At the optPBE-vdW level, ordered Sn0.1Ge0.3Si0.6 (No. 44) (remark: doubtful: the gap is so narrow that the bands may be inverted) shows a hole mass (harmonic mean over directions) of 0.146 m_e.

At the DFT-PBEsol level, Sc2Ru3Co (No. 166) ([0001] axis strained uniaxially by -1%) shows a density of states within about 0.2 eV of the Fermi level of 0.925 states/eV per atom, a spin polarisation near the Fermi level of -22.97 %, a largest spin moment on one atom of 0.622 μB, a magnetocrystalline anisotropy (positive for an easy axis) of 0.029 meV/atom, a magnetocrystalline anisotropy per volume (positive for an easy axis) of 0.309 MJ/m³ and an orbital moment of the most magnetic element of 0.069 μB.

According to hybrid DFT (HSE06), LaAuSnS3 (No. 63) has a computed smallest direct gap of 1.583 eV.

According to MACE-MPA-0 (machine-learned potential), Al6TeO12 (No. 148) has a lowest optical phonon at the zone centre (negative if imaginary) of 220.2 cm⁻¹.